DFT results

SnSi3O8 (space group Immm); DFT-LDA (remark: doubtful: the cell and its end members may not have kept one structure); energy of mixing ΔE_mix (reference states: SnO2 and SiO2, both in space group P42/mnm): 122.9 meV per atom